[r2SCAN+SOC] Pt7Ag5 intermetallic [P2/m]: electronic DOS in a window of about ±0.4 eV centered on the Fermi energy = 0.761 states/eV per atom
[DFT (r2SCAN)] PdNi7 intermetallic [P4/mmm], Cu substitutional on Ni (site 2 of 4), 14.3% Cu substitution: electronic DOS in a window of about ±0.4 eV centered on the Fermi energy = 1.137 states/eV per atom, spin polarisation of the electronic states near the Fermi level = -71.51 %, total magnetization of the cell = 4.621 Bohr magnetons, maximum local spin moment = 0.862 Bohr magnetons
[DFT (PBEsol)] Sc3VO6 [R-3], Hf substituting for V (site 2 of 2), 1 in 4: electronic DOS in a window of about ±0.4 eV centered on the Fermi energy = 0.273 states/eV per atom, spin polarisation of the electronic states near the Fermi level = 99.84 %, total magnetization of the cell = 7 Bohr magnetons, maximum local spin moment = 1.796 Bohr magnetons
[r2SCAN+rVV10] V2Mo2S5Te3 [P3m1], neutral Mo vacancy defect (next to 6 S), supercell of 36 atoms: electronic DOS in a window of about ±0.4 eV centered on the Fermi energy = 0.384 states/eV per atom, spin polarisation of the electronic states near the Fermi level = 0.30 %, total magnetization of the cell = 6.096 Bohr magnetons, maximum local spin moment = 1.145 Bohr magnetons
[DFT (PBEsol)] aluminum carbide Al2C [P63/mmc], Hg substitutional on Al, 1 out of 36: electronic DOS in a window of about ±0.4 eV centered on the Fermi energy = 0.092 states/eV per atom
[DFT (r2SCAN)] Fe6CoPtNi4 intermetallic [Cm], neutral Pt on the Ni site (site 1 of 4), supercell of 36 atoms: electronic DOS in a window of about ±0.4 eV centered on the Fermi energy = 0.716 states/eV per atom, spin polarisation of the electronic states near the Fermi level = -63.02 %, total magnetization of the cell = 65.85 Bohr magnetons, maximum local spin moment = 3.059 Bohr magnetons
[DFT (PBEsol)] V8Co intermetallic [I4/mmm]: electronic DOS in a window of about ±0.4 eV centered on the Fermi energy = 1.166 states/eV per atom
[hybrid DFT (HSE06)] lanthanum yttrium indium oxide LaY2InO [P4/mmm], neutral O vacancy defect, supercell of 30 atoms: electronic DOS in a window of about ±0.4 eV centered on the Fermi energy = 0.562 states/eV per atom
[r2SCAN+D3(BJ)] 6R-TaSe2, S substitutional on Se (site 2 of 4), 1 out of 16: electronic DOS in a window of about ±0.4 eV centered on the Fermi energy = 0.489 states/eV per atom
[hybrid DFT (HSE06)] ordered Sn0.4Ge0.6 [C2/m] (remark: doubtful: the average over energy may be far from the value at the Fermi level itself, and can even change the other way): electronic DOS in a window of about ±0.4 eV centered on the Fermi energy = 0.043 states/eV per atom
[AM05] Cu2HfP2 [P-3m1], Ta substituting for Hf, 1 in 6: electronic DOS in a window of about ±0.4 eV centered on the Fermi energy = 0.228 states/eV per atom
[r2SCAN+SOC] zirconium indium nitride Zr2InN [P63/mmc]: electronic DOS in a window of about ±0.4 eV centered on the Fermi energy = 0.390 states/eV per atom
[r2SCAN+rVV10] NiBi intermetallic [Cmcm], Al substitutional on Ni, 1 out of 12: electronic DOS in a window of about ±0.4 eV centered on the Fermi energy = 0.610 states/eV per atom
[mBEEF] Au4AgCu2 [Pbam], neutral Cu-on-Au antisite (11-fold site), 28-atom cell: electronic DOS in a window of about ±0.4 eV centered on the Fermi energy = 0.304 states/eV per atom
[HSE12s] PdCuTe4 [P2/m], Se substituting for Te (next to 1 Cu and 2 Pd), 1 in 32: electronic DOS in a window of about ±0.4 eV centered on the Fermi energy = 0.416 states/eV per atom
[DFT (PBEsol)] calcium iridium indium germanide Ca2Ir4InGe3 [C222], Co substitutional on Ir (site 1 of 3), 1 out of 12: electronic DOS in a window of about ±0.4 eV centered on the Fermi energy = 0.445 states/eV per atom
[DFT (PBEsol)] CrFe2Ga [F-43m] (remark: doubtful): electronic DOS in a window of about ±0.4 eV centered on the Fermi energy = 0.846 states/eV per atom, spin polarisation of the electronic states near the Fermi level = -19.32 %, maximum local spin moment = 2.317 Bohr magnetons
[DFT (PBEsol)] hafnium sulfide Hf2S [P63/mmc], Re substitutional on Hf, 1 out of 16: electronic DOS in a window of about ±0.4 eV centered on the Fermi energy = 0.420 states/eV per atom
[r2SCAN+rVV10] titanium manganese telluride Ti2MnTe6 [P-3m1], neutral Te vacancy defect (site 1 of 3), supercell of 36 atoms: electronic DOS in a window of about ±0.4 eV centered on the Fermi energy = 0.389 states/eV per atom, spin polarisation of the electronic states near the Fermi level = 25.28 %, total magnetization of the cell = 14.26 Bohr magnetons, maximum local spin moment = 3.953 Bohr magnetons
[DFT (PBEsol)] Sr4Pd3AuZn4 intermetallic [Pm]: electronic DOS in a window of about ±0.4 eV centered on the Fermi energy = 0.454 states/eV per atom, Voigt–Reuss–Hill shear modulus = 23.53 GPa, E_Hill = 62.53 GPa, highest Γ-point phonon frequency of the simulation cell = 161.3 1/cm, energy relative to the composition-weighted average of SrPdZn and SrAuZn in their Pnma forms = 2.637 meV/atom, VRH Poisson's ratio = 0.329
[r2SCAN+rVV10] A15 PtTi3, Au substitutional on Pt, 1 out of 8: electronic DOS in a window of about ±0.4 eV centered on the Fermi energy = 1.131 states/eV per atom
[DFT (PBEsol)] TiRh5Zn2 [I4/mmm], neutral Rh vacancy (next to 8 Rh and 4 Ti), 32-atom cell: electronic DOS in a window of about ±0.4 eV centered on the Fermi energy = 0.774 states/eV per atom
[MS-PBEl] MgPt4PdSb [P4/mmm], neutral Sb-on-Pt antisite, 28-atom cell: electronic DOS in a window of about ±0.4 eV centered on the Fermi energy = 0.337 states/eV per atom
[DFT-LDA] IrCu2Al4 intermetallic [Cmmm]: electronic DOS in a window of about ±0.4 eV centered on the Fermi energy = 0.228 states/eV per atom